Simulation summary

La₄SnTe₂Se in P2/m by HSE06 hybrid DFT → calculated E_g^SOC 0.00 eV
LiInVCl₆ in P3̄1c by r2SCAN+U shifted to the HSE06 gap → n(0) 1.85, high-frequency relative permittivity 3.41, refractive index at 589 nm 1.90, birefringence in the long-wavelength limit 0.057, birefringence value (Δn) at λ = 589 nm 0.083, Abbe coefficient 18
TiV3Ru4 in Pmmm by r2SCAN meta-GGA → calculated density 9.18 g/cc
AuAsAt in P1̄ by r2SCAN shifted to the HSE06 gap + spin-orbit coupling → index of refraction at 589 nm along a principal axis tilted 29° from b 2.95, RI at 589 nm (46° from the c axis) 3.23, n(589 nm) at 29° from the a axis 3.99
Ta4C3 in C2/m by r2SCAN meta-GGA → elastic constant C44 176 GPa, elastic constant C55 146 GPa, elastic constant C66 146 GPa, elastic constant C15 -19.4 GPa, elastic constant C25 28.6 GPa, elastic constant C35 -15.7 GPa
KCdPO4 in Cmcm by r2SCAN meta-GGA → O 2p PDOS per atom integrated over occupied states 5.2, occupied O 2p band center relative to the valence band maximum -2.53 eV
LaRh₃BAs in Cmcm by r2SCAN meta-GGA → interband ε_2 at 3 eV 14, interband ε_2 at 5 eV 8.0
CoIr₄Ga₃ in I4/mmm by r2SCAN meta-GGA → elastic constant C11 401 GPa, elastic constant C12 157 GPa, elastic constant C13 191 GPa, elastic constant C33 366 GPa, elastic constant C44 120 GPa, elastic constant C66 83.7 GPa
ScAuGe in Pnma by r2SCAN meta-GGA → reflectivity (450 nm) 53 %, reflectivity (550 nm) 55 %, reflectivity (633 nm) 55 %, reflectivity (650 nm) 55 %
MgPdSn₂ in P2₁/m by r2SCAN meta-GGA → reflectivity (450 nm) 64 %, reflectivity (550 nm) 63 %, reflectivity (633 nm) 64 %, reflectivity (650 nm) 64 %
Ni₉Si₄B₂ in I4̄2m by r2SCAN meta-GGA → atomic volume 10.1 Å^3/atom
Rb₂Ag₂VTe₄ in C222 by r2SCAN+rVV10 → orbital-resolved DOS at E_F for Ag 4d (eV⁻¹ per Ag atom) 0.047, orbital-resolved DOS at E_F for V 3d (eV⁻¹ per V atom) 1.34, orbital-resolved DOS at E_F for Te 5s (eV⁻¹ per Te atom) 0.003, orbital-resolved DOS at E_F for Te 5p (eV⁻¹ per Te atom) 0.19
KRuIrO₆ in P312 by r2SCAN meta-GGA → minimum Ir–O interatomic distance 1.92 Å, minimum Ru–O interatomic distance 1.93 Å, minimum K–O interatomic distance 2.74 Å
CaTi₂WO₈ in C2/m by r2SCAN meta-GGA → shear modulus G 61.4 GPa, modulus of elasticity in tension 150 GPa, Poisson's ratio 0.22, calculated density 5.14 g/cc, hydrostatic bulk modulus 46.8 GPa, universal anisotropy index A^U 6.8
FrCoVF₆ in C2/m by r2SCAN+U → VBM offset between the two spin channels 1.20 eV, opposite-spin conduction band edge above the CBM 1.27 eV
La₇Sn₃N₂ in Cmmm, Sn-119 Moessbauer spectrometry by r2SCAN meta-GGA → mean isomer shift δ with respect to CaSnO₃ or SnO₂ 1.86 mm/s
NiPt₂Zn₃ in P3̄m1 by r2SCAN meta-GGA → atomic volume 13.4 Å^3/atom
Sr2CuTiSe5 in Cmc21 by r2SCAN meta-GGA → ω_p 1.57 eV, square root of the mean-square Fermi velocity 2.22 ×10⁵ m/s, interconnect figure of merit ρλ 46.6 ×10⁻¹⁶ Ω m², min. plasma freq. 0.73 eV, largest principal plasma frequency 2.28 eV, ρ × λ (best axis) 23.4 ×10⁻¹⁶ Ω m²
C₉H₉N₃O₄ in P1̄ by r2SCAN+rVV10 → E_form -0.27 eV per atom
Mn₂Pd₉Zn in P4/mmm by r2SCAN meta-GGA (remark: metallic, and in good metals electrons carry most of the heat) → bulk-to-shear modulus ratio 3.31, longitudinal wave velocity 4.65 km s⁻¹, speed of sound (transverse waves) 2.16 km s⁻¹, Debye velocity 2.43 km s⁻¹, Debye temperature (Θ_D) 295 K, minimum lattice thermal conductivity κ_min 0.83 W/(m·K)
Fe₂GeS₄ in Pnma by r2SCAN shifted to the HSE06 gap → refractive index n_a at 589 nm 2.98, n (E ∥ b, λ = 589 nm) 3.03, refractive index for 589 nm light polarised parallel to the c-axis 3.19
Ag₅As in Amm2 by r2SCAN meta-GGA → incompressibility 98 GPa
ThNbN3 in Cmcm by r2SCAN meta-GGA → energy separation ΔE to the next valence band 0.86 eV
Sr₂Zn in I4/mmm by r2SCAN meta-GGA → average Bader volume of Sr 30.5 Å^3, average Bader volume of Zn 51.1 Å^3
Mg3PdAl3Si2 in P-62m by r2SCAN meta-GGA → elastic constant C11 158 GPa, elastic constant C12 56.2 GPa, elastic constant C13 58.3 GPa, elastic constant C33 143 GPa, elastic constant C44 49.4 GPa
Li₄RhSbO₆ in C2 by r2SCAN shifted to the HSE06 gap → lowest photon energy with direct absorption coefficient α_dir ≥ 1 μm⁻¹ 4.38 eV, calculated energy difference ΔE (absorption onset minus band gap) 0.17 eV, lowest photon energy with direct absorption coefficient α_dir ≥ 10 μm⁻¹ 4.52 eV, direct absorption coefficient at 589 nm 0.00 per μm, ideal solar cell efficiency for a 0.5 μm thick absorber with direct absorption only 0.0 %
SrRuO₄ in I4₁/amd by r2SCAN meta-GGA → Ru 4d PDOS per atom integrated over occupied states 5.4, occupied Ru 4d band center relative to the valence band maximum -5.79 eV, O 2p PDOS per atom integrated over occupied states 4.8, occupied O 2p band center relative to the valence band maximum -3.83 eV
CuP₄S₃Br in P1̄ by r2SCAN+rVV10 → average Bader volume of Cu 14.5 Å^3, average Bader volume of P 19.3 Å^3, average Bader volume of S 28.1 Å^3, average Bader volume of Br 32.1 Å^3
MnIrZn₂ in P4/mmm by r2SCAN meta-GGA → minimum Ir–Zn interatomic distance 2.69 Å, minimum Mn–Zn interatomic distance 2.69 Å
Ba₅Al₅Sb in P6̄m2 by r2SCAN meta-GGA → atomic volume 32.3 Å^3/atom
SrAuZn₂Al in I4mm by r2SCAN meta-GGA → magnitude of the Zn quadrupole coupling constant 3.80 MHz, Zn NQR frequency ν_NQR (highest line) 1.14 MHz, electric field gradient V_zz at Al 0.20 ×10²¹ V/m², η of the EFG at Al 0.00, magnitude of the Al quadrupole coupling constant 0.724 MHz, Al NQR frequency ν_NQR (highest line) 0.217 MHz
TmYO2(CN2) in P3m1 by r2SCAN meta-GGA → energy separation ΔE to the next valence band 0.00 eV